First-principles data

formula  space group  method  formation energy [eV/atom]
NbWMoS6  Cm, No. 8  r2SCAN+D3(BJ)  -1.12